Simulation summary

Q: What does DFT-PBE give for the (010) surface of HfTaSi (Amm2) (7.1 Å film)?
A: The mean nearest-neighbor separation is 2.673 Å, the separation of the film's two opposite outermost atomic planes is 7.624 Å and the smallest interatomic separation is 2.522 Å.

Q: What does PET-OMat-S (machine-learned potential) give for the (100) face of VPtNi (Imm2) (thickness t = 4.0 Å)?
A: The γ_surf is 2.33 J m-2.

Task: estimate the HSE03 result for CdZn2O3 (R3).
Answer: theoretical max. energy gap near E_F 1.529 eV and theoretical electronic gap between occupied and empty levels 1.529 eV

Task: estimate the DFT-PBE result for the (010) face of Ti2CN (C2/m) (thickness t = 6.0 Å).
Answer: theoretical band gap E_g 0.00 eV

Task: estimate the MACE-MPA-0 (machine-learned potential) result for SiGe3C4 (Pm-3m).
Answer: VRH shear modulus G 116.8 GPa and isotropic Young's modulus in the Voigt–Reuss–Hill (VRH) scheme 289.8 GPa

Q: What does PET-OMat-S (machine-learned potential) give for C incorporated on the P sublattice (CP) (site 4 of 5) in TaWMo3P5 (P3m1) (1/20 substitution)?
A: The substitution energy is 2.16 eV.

Task: estimate the HSE06@PBE result for a two-dimensional crystal of WMoSe4 (C2/m) (layer count 2).
Answer: CBM depth below vacuum 3.49 eV

Task: estimate the PET-OMat-S+D3(BJ) (machine-learned potential) result for a neutral Sc-on-Mg antisite in MgScGaO4 (R3m) (28-atom cell, from the pure elements).
Answer: defect formation energy -0.98 eV